Calculated properties

r²SCAN on HSE06 geometries predicts that an iron-on-lanthanum substitution (FeLa) in hexagonal lanthana (charge 0, spin 5/2, about C3v symmetry, nucleus: O with 5 La at 2.41 to 2.82 Å, 3.53 Å from the atom with the most spin, mean of 3 alike) has a ¹⁷O quadrupolar coupling constant CQ of 1.26 MHz and a local spin population from Voronoi analysis of 0.003 electrons.
DD-PBE0 on HSE06 geometries gives C on O's site next to F on O's site in HfZrO4 in Pc (polar orthorhombic phase, Hf and Zr in alternate (001) planes, charge 0, spin 1/2, on the O site with 1 Hf and 2 Zr at a mean 2.11 Å and the O site with 2 Hf and 2 Zr at a mean 2.19 Å, about C1 symmetry, nucleus: C with 2 Hf at 2.15 to 2.26 Å and 2 Zr at 2.20 to 2.22 Å, part of the defect and with the most spin) (remark: this charge is never the stable one) an A_iso(¹³C) of 27.9 MHz, a ¹³C anisotropic hyperfine parameter b (A∥ = a + 2b) of 57.7 MHz and a local spin population from Voronoi analysis of 0.670 electrons.
HSE06 ΔSCF on r²SCAN+rVV10 geometries gives a C atom (in C5H7O2; bonded to O and 2 C; one of 2 alike) of reacted acetylacetone (enol) (split into C5H7O2 (on Ga) and H (on O)) on hydroxyl-covered β-Ga2O3(010) slab with 5.8 terminal and 5.8 bridging OH per nm² of surface (0.73 nm⁻² coverage) (remark: its lab check passed, but had no case like this; other products may be lower) a C 1s binding energy (referenced to the vacuum level of the adsorbate-free surface, calibrated to one measured line) of 292.35 eV.
hybrid DFT (HSE06) gives Fe on Ga's site with added H near the interface of amorphous SiO2 on amorphous InGaZnO4 (2.6 Å into the amorphous InGaZnO4 from interface 1) (remark: one site in one model; not checked against measurements) a dissociation energy for release of a free H atom, defect charge q = +1 in both initial and final states of 4.83 eV, a dissociation energy for release of a free H atom, defect charge q = 0 in both initial and final states of 2.46 eV, an E_bind of H (isolated-atom reference, positive = stable against loss of the atom), EF at mid-gap of amorphous InGaZnO4 of 4.28 eV and an energy gain on capture of a free H atom (positive if bound), Fermi level at the a-InGaZnO4 conduction band minimum of 2.97 eV.
rev-vdW-DF2 gives the reaction 3 HfBr4(g) + 4 NH3(g) → Hf3N4(s) + 12 HBr(g) (remark: this method missed its lab check, putting depositions too far uphill) an electronic energy of reaction of 7.92 eV, a thermodynamic driving force as ΔG of reaction at 200 °C, each gas at 1 bar of 4.07 eV, a thermodynamic driving force as ΔG of reaction at 300 °C, each gas at 1 bar of 3.55 eV and a thermodynamic driving force as ΔG of reaction at 400 °C, each gas at 1 bar of 3.02 eV.
DFT (r2SCAN) predicts that a germanium-on-nitrogen substitution (GeN) in Mo2N (dimolybdenum nitride) in I41/amd has a Ge Bader charge of -0.81 e, a Ge magnetic moment of 0 Bohr magnetons, a relaxation volume ΔV_rel of 15.9 Å3, a minimum Ge-Mo distance of 2.37 angstrom and a minimum Ge-N distance of 2.99 angstrom.
DFT-PBEsol gives Nb segregated to the coincidence interface between Mo(110) and Ti(0001) (A = 1.05 nm² per solute, coincidence lattice of 15:14 surface meshes, azimuthal rotation 0.4°, Ti strained by 1.4% and -0.6%) (remark: not checked against measurements; an idealized interface, with no sites tried inside the Ti; the partner has distorted; may depend strongly on the coverage) an energy change on moving the solute from a substitutional site in bulk Mo to the most stable segregation site of -0.36 eV.
DFT (r2SCAN) gives interstitial Re in amorphous Ru50Ti50 (starting positions at the largest voids, after relaxation, mean over sites) (remark: not checked against measurements; a learned potential made the glass; other atoms move most in some hops) a solution energy at the saddle point of the lowest-barrier hop, relative to bulk Re of 1.97 eV.
rev-vdW-DF2 predicts that the reaction Ir(CO)2* → Ir(CO)* + CO* on Si-terminated IrSi(011) (axes b < a < c) precovered with 15.3 Si per nm² (1.57 nm² surface supercell) (remark: this method puts whole depositions too far uphill; the surface itself rearranges; the layer rearranges into a lower form than its reference; an adsorbed state may be short-lived; the layer is metastable) has a ΔEr (each adsorbed species calculated separately) of 0.21 eV.
RPBE//rev-vdW-DF2 gives the reaction Ti(N(CH3)2)2Cl2* → Ti(CH3NCH2)(N(CH3)2)Cl2* + H* on Al-terminated γ-TiAl(110) precovered with 7.3 Cl per nm² (1.37 nm² cell) (remark: the layer has a lower arrangement that the search missed; the barrier may be too high, as the path starts above the reactants' lowest state; the surface itself rearranges; counts from the reactant's rearranged layer; the top may be too high, as its layer is in a higher form than the reactant's; the search may have missed a lower arrangement of the layer; may include a further rebuilding of the surface; the layer is metastable; the barrier may be too low, as DFT didn't follow the whole path; any barrier to entering the layer is left out) an Ea,app (from the gas-phase reactant) of 2.95 eV.
RPBE predicts that interfacial Ni in the Ir(111)/Si3N4(0001) coincidence interface (beta polymorph of Si3N4) (one solute per 1.60 nm² of interface, lattice-matched at 25:3 surface cells with a 30° twist, mismatch strain of 3.2% and 3.2% taken up by Si3N4) (remark: the same calculation in r2SCAN missed its lab check; an idealized interface, with no sites tried inside the Si3N4; the fracture surfaces are metastable) has a Rice-Wang strengthening energy per solute atom (positive = strengthening, negative = embrittling), solute remaining on the Ir surface of 0.26 eV.
r²SCAN+rVV10 predicts that the band of the symmetric C-H stretch of CH3 bonded to Sn (3 modes per cell) at the reacting site before the step O-SnMe3* + H2O → O-SnMe2(OH)* + CH4 (earlier: SnMe4 binds at O-H and loses Me as CH4) on a-InGaZnO4 (6.9 OH/nm²) (1.2 nm² supercell) (remark: such values missed their lab check in r2SCAN+rVV10; one small patch, and a learned potential made the glass) has a harmonic vibrational frequency (intensity-weighted average) of 3024 cm⁻¹, an anharmonic frequency (Morse estimate) of 2897 cm⁻¹ and a harmonic frequency with H replaced by D of 2165 cm⁻¹.
r²SCAN+rVV10 gives the etch step (*O)3SiF + Cl2(g) → (*O)2SiClF + *OCl (Cl2 breaking the Si-O back bond) on amorphous SiO2 with 4.1 OH per nm² (at the Si that starts bonded to F at 1.59, O at 1.60, O at 1.63 and O at 1.63 Å, whose 1.63 Å bond breaks, 1.45 nm² cell) (remark: one patch of a glass that a learned potential made; one site of one small amorphous model; the reference surface relaxed to a lower form; the surface is metastable, as it has a lower form) an equilibrium length of the product's new Si-Cl bond of 2.02 angstrom and an equilibrium length of the product's new O-Cl bond of 1.69 angstrom.
r²SCAN+rVV10 predicts that one H2O molecule in GeSe2 in the amorphous state (single-cell bottleneck, center-to-nearest-atom distance 1.84 Å in the pristine glass, closest approach 2.30 Å between H and Se) (remark: not checked against measurements; a learned potential made the glass; a lower path may be missing) has a permeation barrier (highest point on the lowest-barrier path through the glass, relative to the free gas) of 0.01 eV, a percolation barrier for diffusion through the glass, measured from the deepest site of 0.54 eV and a ZPE correction to the permeation barrier of 0.06 eV.
r²SCAN+rVV10 predicts that a single Mg adatom on Ti(0001) (remark: this method missed its lab check on metal adatoms) has an adsorption energy relative to the free atom (negative = bound) of -2.141 eV.
DFT (r2SCAN) predicts that In2O3 (Ia-3) with S on 4.17% of the O sites (1.9×10²¹ cm⁻³) (periodic array of neutral dopants, at the undoped r2SCAN lattice, no spin-orbit coupling) (remark: not checked against measurements) has a calculated average position of the impurity-derived gap band with respect to the valence band top of 0.27 eV, a calculated minimum energy E_min of the impurity-derived gap states (vs. VBM) of 0.12 eV, a calculated upper edge of the dopant-induced band in the gap with respect to the valence-band maximum of 0.44 eV, an in-gap impurity band (IB) occupancy of 100 %, a S character of the in-gap impurity band of 23 % and a weight of the in-gap impurity band on the neighbors of S of 8 %.